DFT results

At the PBEsol level, Ge<sub>5</sub>S<sub>3</sub>Se<sub>2</sub> (space group No. 71) shows a formation energy from the elements of -0.26 eV per atom. According to r2SCAN, Mo2RhNi (space group P4/mmm) has a C13 of 197.9 GPa, a C33 of 400.5 GPa, a C44 of 168.3 GPa, a ν<sub>H</sub> of 0.294, a polycrystalline longitudinal sound velocity of 6.433 km s⁻¹ and a transverse acoustic velocity v<sub>T</sub> in polycrystalline form of 3.473 km s⁻¹. According to HSE06@PBE, In3Ga3P5As (space group P3m1) (-2% uniaxial strain along [1-100]) has a calculated min. direct gap of 1.285 eV. According to TM, FePdMn2N (space group P4/mmm) has an average DOS within approximately ±0.2 eV of the Fermi level of 0.550 states/eV per atom, a near-E<sub>F</sub> spin polarization of -33.31 % and a highest spin moment of any atom of 3.388 μB. At the GLLB-SC level, SeO<sub>2</sub>Cl<sub>2</sub> (space group No. 43) (at a pressure of 4 GPa) shows an effective mass of electrons of 0.70 m₀. At the TASK level, PbSbSe2I (space group C2/m) (pressure: 4.5 GPa) shows a calculated energy gap of 1.48 eV. According to rMS-RPBEl, BaHgSi (space group No. 194) has a cell volume per atom of 29.9 Å^3/atom. According to MACE-MPA-0 (machine-learned potential), Ti<sub>2</sub>Fe<sub>2</sub>Ir<sub>2</sub>SnAl (space group No. 115) (uniaxial [110] strain of -3%, laterally clamped) has an energy relative to the unstrained structure of 11.74 meV/atom and a uniaxial stress σ (positive in tension) of -9.437 GPa. According to HSE03, Sr<sub>3</sub>CdO<sub>4</sub> (space group No. 221) has a calculated energy gap of 1.60 eV. At the HSE06 level, Ag<sub>8</sub>In<sub>3</sub>Sn (space group No. 160) (+3% axial strain in the [0001] direction) shows an energy relative to the unstrained structure of 4.223 meV/atom and a uniaxial stress σ (positive in tension) of 2.313 GPa. At the MACE-MPA-0+D3(BJ) (machine-learned potential) level, MgLa2MnO6 (space group R-3) shows a cell volume per atom of 11.9 Å^3/atom. At the r2SCAN0 level, tetragonal perovskite SrHfO<sub>3</sub> (-1.5% axial strain in the [110] direction) shows a calculated energy gap of 6.79 eV. Experiment gives unstrained SrHfO3 (cubic perovskite, Pm-3m) a band gap of 6.1 eV.